DFT results

formula  space group  functional  result
YPdZn  #63  r²SCAN  unscreened plasma energy of free electrons 4.81 eV; least unscreened plasma energy over polarisations 4.08 eV; lowest plasmon 11.43 eV; plasmonic quality −ε1/ε2 at 633 nm 0.73; sunlight absorbed by an opaque piece 36 %; daylight through a 10 nm film 38 %
VPt$_{6}$Sb  #123  r²SCAN  unscreened plasma energy of free electrons 3.02 eV; least unscreened plasma energy over polarisations 2.85 eV; lowest plasmon 23.70 eV; sunlight absorbed by an opaque piece 41 %; daylight through a 10 nm film 13 %; width of hyperbolic range 0.00 eV
YThOsGa  #38  r²SCAN  unscreened plasma energy of free electrons 3.69 eV; least unscreened plasma energy over polarisations 2.78 eV; lowest plasmon 14.41 eV; plasmonic quality −ε1/ε2 at 633 nm 0.03; sunlight absorbed by an opaque piece 40 %; daylight through a 10 nm film 21 %
Mn$_{2}$FeZn  #99  r²SCAN  unscreened plasma energy of free electrons 3.25 eV; least unscreened plasma energy over polarisations 2.35 eV; lowest plasmon 12.38 eV; plasmonic quality −ε1/ε2 at 633 nm 0.43; sunlight absorbed by an opaque piece 37 %; daylight through a 10 nm film 29 %